[DFT-r2SCAN] rutile PtO₂: volume = 10.9 Å^3/atom